Within r²SCAN+rVV10, the band of the antisymmetric Hf-Cl stretch of Cl bonded to Hf (one mode per cell) at the reacting site after the step O-H* + HfCl4 → O-HfCl3* + HCl on amorphous SiO₂ with 4.1 OH/nm² (cell area 1.5 nm²) (remark: not checked against measurements; one small patch, and a learned potential made the glass; the product may have lower forms; less sure, as it couples to atoms that were held) is found to have an infrared intensity (per cell, field normal to the surface) of 1.7 km/mol.